Simulation summary

We ran r2SCAN meta-GGA on Ag4PdCa (F-43m, No. 216) ((111) plane strained biaxially by +0.5%) and found that its lowest optical-branch frequency at the BZ center (negative for an imaginary mode) is 33.50 cm-1. We ran r2SCAN meta-GGA on Cd6Te5Se (Cm, No. 8) ((010) plane strained biaxially by +0.75%) and found that its lowest optical-branch frequency at the BZ center (negative for an imaginary mode) is 26.91 cm-1. We ran PET-OMat-S (machine-learned potential) on GdIr2Ga2 (I4/mmm) and found that its lowest optical-branch frequency at the BZ center (negative for an imaginary mode) is 66.83 cm-1. When GaGe5 (P-6m2) is calculated with SevenNet-l3i5 (machine-learned potential), the lowest optical-branch frequency at the BZ center (negative for an imaginary mode) is -43.98 cm-1. We ran DFT-LDA on SnCdS3 (R-3, No. 148) and found that its lowest optical-branch frequency at the BZ center (negative for an imaginary mode) is 43.39 cm-1. When ordered Sn0.6Ge0.2Si0.2 (R3m, No. 160) is calculated with GFN1-xTB (tight binding), the lowest optical-branch frequency at the BZ center (negative for an imaginary mode) is 20.99 cm-1. We ran r2SCAN meta-GGA on ZnPtLa (P-6m2, No. 187) and found that its lowest optical-branch frequency at the BZ center (negative for an imaginary mode) is 68.21 cm-1. We ran HSE06 hybrid DFT on AuNiTe (F-43m, No. 216) and found that its lowest optical-branch frequency at the BZ center (negative for an imaginary mode) is 93.85 cm-1. When NiRu2W (I4/mmm, No. 139) is calculated with DFT (PBEsol), the lowest optical-branch frequency at the BZ center (negative for an imaginary mode) is 134.3 cm-1. We ran DFT (PBEsol) on Sr2CdSb2 (Cmc21) (-0.5% uniaxial strain along [001]) and found that its lowest optical-branch frequency at the BZ center (negative for an imaginary mode) is 51.00 cm-1. We ran DFT (PBEsol) on PtYSb (F-43m, No. 216) and found that its lowest optical-branch frequency at the BZ center (negative for an imaginary mode) is 132.3 cm-1, its mean phonon thermal conductivity κph at a temperature of 300 K is 5.310 W m-1 K-1 and its directionally averaged lattice thermal conductivity at 300 K without isotope scattering is 5.332 W m-1 K-1. When GaCo2Ru (Fm-3m, No. 225) (in the FeCo2Ga lattice) is calculated with HSE06 hybrid DFT, the lowest optical-branch frequency at the BZ center (negative for an imaginary mode) is 120.5 cm-1.